Calculated properties

Within r2SCAN meta-GGA, a Ga atom (bonded to 4 O; 2.77 Å from the defect) at an O vacancy holding one H (charge -1; as H on metal; the missing O was bonded to 2 Ga and 1 Zn; nearest metals Ga at 1.8 Å, Zn at 2.0 Å, Ga at 2.8 Å, Zn at 3.1 Å and Zn at 3.6 Å) in low-density a-InGaZnO4 model with ρ = 5.24 g·cm⁻³ (remark: not checked against measurements; a learned potential made the glass; it may ionize in a larger cell; metals trap two of the electrons, and in HSE06 such forms are almost never as stable as charge +1; without the cell's charged background, about 0.2 eV higher per unit of positive charge; with the core hole its sign may differ) is found to have an initial-state contribution to the Ga 1s binding energy shift from the average over Ga atoms in the defect-free film of 0.28 eV and an initial-state ΔBE(Ga 1s) vs. the same atom without the defect of 0.26 eV.